DFT results

The reaction Zr(tfac)* + 3 F* → Zr vacancy + ZrF3(tfac)(g) (tfac = trifluoroacetylacetonate) at a top Zr atom (originally bonded to 6 F; already out on the surface, 6.4 Å from its lattice site) on fluorinated (-111) surface of monoclinic ZrO2 with 18.0 F atoms per nm² (after surface restructuring, in a cell of 1.33 nm²) was studied in r²SCAN+rVV10 (remark: not checked against measurements; the surface has many rebuilt forms, and lower ones may exist; the surface is metastable, as it has a lower form), where its energy required for desorption of the etch product equals 3.40 eV.